Calculated properties

tetragonal MgPd6Sb (space group P4/mmm) by r2SCAN meta-GGA -> theoretical band gap E_g 0.00 eV
wittichenite (BiCu3S3) by HSE06 hybrid DFT -> theoretical band gap E_g 1.71 eV; vs experiment: optical gap 1.4 eV (direct forbidden Tauc fit, optical absorption)
CuHg2BS4 (space group I-4) by DD-r²SCANH with spin-orbit coupling -> theoretical band gap E_g 1.05 eV
Hg2CdTe3 (space group Cmc21) by HSE06 hybrid DFT -> theoretical band gap E_g 0.52 eV